DFT results

| compound | space group | system | method | result |
|---|---|---|---|---|
| Cd1 S4 Zn3 | #38 | - | DFT (r2SCAN) | wavenumber of the lowest-lying optical phonon at the Brillouin zone centre (negative if imaginary) 25.02 cm-1; mean κ_lat (T = 300 K) 5.942 W/mK; κl,avg (300 K, no isotope scattering) 6.078 W/mK |
| B2 Co1 Ni1 | #38 | at 12 gigapascals | DFT-PBEsol | mean atomic volume 7.4 Å³/atom |
| Pb2CdI6 | P-31m | -2.25% biaxial strain in the (0001) plane, other dimensions held | PET-OMAD-S+D3(BJ) (machine-learned potential) | wavenumber of the lowest-lying optical phonon at the Brillouin zone centre (negative if imaginary) 10.83 cm-1 |
| Hg3 S1 Se1 Te1 | #9 | - | B3PW91 | mean atomic volume 30.5 Å³/atom |